compound; case; theory; remark; Em(Ge_Ir–V_Ir) along [-101] [eV]; Em(Ge_Ir–V_Ir) along [1-21] [eV]
interfacial diffusion of Ge at the Ir(111)/α-quartz SiO2(0001) coincidence interface with O termination; matched at 13:4 surface cells, rotated by 13.9°, SiO2 strained by -0.4% and -0.4%; DFT-r2SCAN; "this method missed its lab check; an idealized interface"; 2.60; 2.60